Computed values

[r2SCAN+U] Mo₃Zn₂O₈ (P6₃mc): modulus of rigidity (G) = 75 GPa, elastic modulus = 200 GPa